{"formula": "NbOI2-type NbOBr2 monolayer", "case": "at -2% strain along the halogen-bridged axis with the other axis held, in a form with no polar shift, on the polar form's lattice", "xc": "r2SCAN+rVV10", "remark": "not checked against measurements", "E_tot − E_tot(polar) [meV per 8-atom cell]": 30.61}